Sc3Ge4 (space group Cmcm) by r²SCAN → ΔEf -0.74 eV per atom